Mg$_{2}$Ag$_{3}$Zn$_{3}$ (Pmmm) was studied in r2SCAN meta-GGA, where its reflectance (450 nm) equals 72 %, its reflectance (550 nm) equals 78 %, its reflectance (633 nm) equals 79 % and its reflectance (650 nm) equals 78 %. Within r2SCAN meta-GGA, La$_{2}$GaAlO$_{6}$ (C2/m) is found to have a distance to the next valence band of 0.11 eV.